Calculated properties

crystal & space group & functional & result \\
\hline
Li$_{2}$FeIn(P$_{2}$O$_{7}$)$_{2}$ & No. 1 & HSE06 & calculated least direct gap 4.25 eV \\
CaMnCoP$_{2}$ & No. 119 & r2SCAN & field gradient Vzz (P) -1.76 ×10²¹ V/m²; field gradient's asymmetry (P) 0.31 \\